Formula & System & Theory & Remark & Result \\
\hline
amorphous InGaZnO4 of low density (5.53 g/cm³) & O atom (bonded to 1 Ga and 2 Zn; 2.64 Å from the defect) at an O vacancy holding one H (charge -1; as H on metal; the missing O was bonded to 1 In and 2 Ga; nearest metals Ga at 1.6 Å, In at 2.1 Å, Ga at 2.5 Å, Zn at 3.4 Å and In at 3.5 Å) & r2SCAN & not checked against measurements; a learned potential made the glass; metals trap two of the electrons, and in HSE06 such forms are almost never as stable as charge +1; includes a lasting rearrangement of the glass; without the cell's charged background, about 0.2 eV higher per unit of positive charge; with the core hole its sign may differ & initial-state O 1s binding-energy shift (relative to its element's mean in the defect-free film) -0.41 eV; initial-state O 1s binding-energy shift (relative to the same atom without the defect) -0.30 eV \\
amorphous In-Ga-Zn-O (In:Ga:Zn = 2:1:1) & O atom (bonded to 2 In and 1 Zn; 3.73 Å from the defect) at an O vacancy (charge 0; the missing O was bonded to 1 In, 1 Ga and 1 Zn; nearest metals Ga at 1.4 Å, In at 1.8 Å, Zn at 2.0 Å, In at 3.6 Å and In at 3.8 Å) & r2SCAN & not checked against measurements; a learned potential made the glass; with the core hole its sign may differ & initial-state O 1s binding-energy shift (relative to its element's mean in the defect-free film) -0.17 eV; initial-state O 1s binding-energy shift (relative to the same atom without the defect) 0.05 eV \\
amorphous In-Ga-Zn-O (In:Ga:Zn = 1:4:1) & O atom (bonded to 1 In and 2 Ga; 2.69 Å from the defect) at interstitial H (charge -1; as a hydroxyl; nearest metals Ga at 2.4 Å, In at 2.4 Å, Ga at 2.6 Å, Ga at 2.7 Å and Ga at 3.3 Å) & r2SCAN & not checked against measurements; a learned potential made the glass; metals trap two of the electrons, and in HSE06 such forms are almost never as stable as charge +1; includes a lasting rearrangement of the glass; without the cell's charged background, about 0.2 eV higher per unit of positive charge; with the core hole its sign may differ & initial-state O 1s binding-energy shift (relative to its element's mean in the defect-free film) -0.47 eV; initial-state O 1s binding-energy shift (relative to the same atom without the defect) -0.75 eV \\
amorphous In-Ga-Zn-O (In:Ga:Zn = 1:2:1) & O atom (bonded to 1 In and 2 Ga; 3.62 Å from the defect) at an O vacancy holding one H (charge -1; as H on metal; the missing O was bonded to 1 Ga and 3 Zn; nearest metals Zn at 1.7 Å, Zn at 1.8 Å, Zn at 2.3 Å, Ga at 2.8 Å and In at 3.5 Å) & r2SCAN & not checked against measurements; a learned potential made the glass; metals trap two of the electrons, and in HSE06 such forms are almost never as stable as charge +1; without the cell's charged background, about 0.2 eV higher per unit of positive charge; with the core hole its sign may differ & initial-state O 1s binding-energy shift (relative to its element's mean in the defect-free film) -0.39 eV; initial-state O 1s binding-energy shift (relative to the same atom without the defect) -0.10 eV \\
amorphous Al2O3 on the (11-20) surface of ZnO & model's only O atom bonded to four Al in the amorphous Al2O3 in a stack & PBEsol on HSE06 geometries & atoms' shifts narrowly missed their lab check; one small model of the interface; includes this model's interface dipole & initial-state O 1s binding-energy shift (relative to the mean line inside the ZnO) -1.18 eV \\
amorphous In-Ga-Zn-O (In:Ga:Zn = 3:1:2) & O atom (bonded to 1 In and 3 Zn; 3.04 Å from the defect) at an O vacancy holding one H (charge +1; as H on metal; the missing O was bonded to 1 In, 1 Ga and 2 Zn; nearest metals Ga at 1.7 Å, In at 2.2 Å, Zn at 2.9 Å, Zn at 3.0 Å and Zn at 3.0 Å) & r2SCAN & not checked against measurements; a learned potential made the glass; includes a lasting rearrangement of the glass; without the cell's charged background, about 0.2 eV higher per unit of positive charge; with the core hole its sign may differ & initial-state O 1s binding-energy shift (relative to its element's mean in the defect-free film) 0.35 eV; initial-state O 1s binding-energy shift (relative to the same atom without the defect) 0.18 eV \\
amorphous In-Ga-Zn-O (In:Ga:Zn = 2:2:1) & O atom (bonded to 1 In, 1 Ga and 1 Zn; 2.11 Å from the defect) at interstitial H (charge -1; as a hydroxyl; nearest metals Zn at 2.4 Å, Zn at 2.5 Å, In at 2.8 Å, In at 2.9 Å and In at 2.9 Å) & r2SCAN & not checked against measurements; a learned potential made the glass; metals trap two of the electrons, and in HSE06 such forms are almost never as stable as charge +1; includes a lasting rearrangement of the glass; without the cell's charged background, about 0.2 eV higher per unit of positive charge; with the core hole its sign may differ & initial-state O 1s binding-energy shift (relative to its element's mean in the defect-free film) -0.21 eV; initial-state O 1s binding-energy shift (relative to the same atom without the defect) -0.09 eV \\
amorphous Ga-Zn mixed oxide with a molar Ga-to-Zn ratio of 1:2 & O atom (bonded to 1 Ga and 3 Zn; 2.85 Å from the defect) (the higher in shift of 2 such) at an O vacancy holding two H (charge +2; as one H on metal and a hydroxyl; the missing O was bonded to 2 Ga and 1 Zn; nearest metals Ga at 1.8 Å, Ga at 1.9 Å, Zn at 2.3 Å, Zn at 2.7 Å and Zn at 3.6 Å) & r2SCAN & not checked against measurements; a learned potential made the glass; without the cell's charged background, about 0.2 eV higher per unit of positive charge; with the core hole its sign may differ & initial-state O 1s binding-energy shift (relative to its element's mean in the defect-free film) 0.93 eV; initial-state O 1s binding-energy shift (relative to the same atom without the defect) 0.44 eV \\
amorphous In-Ga-Zn-O (In:Ga:Zn = 4:2:3) & O atom (bonded to 4 In; 3.71 Å from the defect) at an O vacancy (charge 0; the missing O was bonded to 1 In and 2 Ga; nearest metals Ga at 1.5 Å, In at 1.7 Å, Ga at 2.9 Å, In at 3.0 Å and Zn at 3.2 Å) & r2SCAN & not checked against measurements; a learned potential made the glass; with the core hole its sign may differ & initial-state O 1s binding-energy shift (relative to its element's mean in the defect-free film) -0.13 eV; initial-state O 1s binding-energy shift (relative to the same atom without the defect) -0.30 eV \\
amorphous Ga-Zn mixed oxide with a molar Ga-to-Zn ratio of 5:1 & O atom (bonded to 4 Ga; to 3 Ga without the defect; 3.72 Å from the defect) at an O vacancy (charge 0; the missing O was bonded to 3 Ga; nearest metals Ga at 1.5 Å, Ga at 1.6 Å, Ga at 2.2 Å, Ga at 3.4 Å and Ga at 3.7 Å) & r2SCAN & not checked against measurements; a learned potential made the glass; with the core hole its sign may differ & initial-state O 1s binding-energy shift (relative to its element's mean in the defect-free film) 0.16 eV; initial-state O 1s binding-energy shift (relative to the same atom without the defect) -0.05 eV \\
amorphous In-Ga-Zn oxide (In:Ga:Zn = 1:1:4) & O atom (bonded to 1 In and 3 Zn; 3.63 Å from the defect) at an O vacancy holding one H (charge +1; as H on metal; the missing O was bonded to 1 Ga and 3 Zn; nearest metals Ga at 1.7 Å, Zn at 1.9 Å, Zn at 2.5 Å, Zn at 2.6 Å and Zn at 3.2 Å) & r2SCAN & not checked against measurements; a learned potential made the glass; includes a lasting rearrangement of the glass; without the cell's charged background, about 0.2 eV higher per unit of positive charge; with the core hole its sign may differ & initial-state O 1s binding-energy shift (relative to its element's mean in the defect-free film) -0.29 eV; initial-state O 1s binding-energy shift (relative to the same atom without the defect) 0.03 eV \\
amorphous In-Ga-Zn-O (In:Ga:Zn = 1:3:2) & O atom (neighbours Ga at 1.89 Å (which has 3 O), Zn at 2.02 Å (4 O), Zn at 2.04 Å (4 O), In at 2.26 Å (6 O); 2.75 Å from the defect) at interstitial H (charge -1; as H on metal; nearest metals Ga at 1.6 Å, Ga at 2.5 Å, Zn at 2.8 Å, Zn at 2.9 Å and Zn at 3.4 Å) & r2SCAN & not checked against measurements; a learned potential made the glass; usually not the lowest form at this charge; includes a lasting rearrangement of the glass; without the cell's charged background, about 0.2 eV higher per unit of positive charge; with the core hole its sign may differ & initial-state O 1s binding-energy shift (relative to its element's mean in the defect-free film) 0.06 eV; initial-state O 1s binding-energy shift (relative to the same atom without the defect) -0.40 eV \\